We ran PBE0-D3(BJ)/SMD//B3LYP-D4 on the aqueous oxidation of the Si-Ge bond of SiH(GeH3)(OH)-GeH3 (a cluster model of SiGe) by H2O2 (3 further explicit waters, etchant at 1 mol/L, multistep oxidation) (remark: this method missed its lab check; the change with temperature is unreliable; ωB97M-V's barriers for Ge and SiGe are far above those from measured etch rates) and found that its log10 of the pseudo-first-order Eyring rate constant per bond in s⁻¹ at 80 °C and 1 mol/L etchant is -0.2.
We ran r²SCAN+rVV10 on C at the Ir(111)/bilayer graphene coincidence interface (substituting for Ir 0.8 Å from the interface plane, one solute atom per 0.83 nm², matched at 13:16 surface cells, rotated by 13.9°, graphene strained by -0.5% and -0.5%) (remark: not checked against measurements; an idealized interface, with no sites tried inside the graphene; the solute relaxes over 1 Å off that site) and found that its solute binding energy relative to an interstitial site in bulk Ir, negative if bound is -0.40 eV.